Computed values

PBEsol on HSE06 geometries gives a pair made of an Y substitutional on Hf and a Cu interstitial defect in monoclinic hafnium(IV) oxide (defect charge -1, electron spin 1/2, point symmetry ~C1) (remark: this charge is never the stable one) a net spin on all the Cu atoms of 0.26 electrons, a net spin on all the Hf atoms of 0.36 electrons, a net spin on all the O atoms of 0.38 electrons and a net spin on all the Y atoms of 0.00 electrons.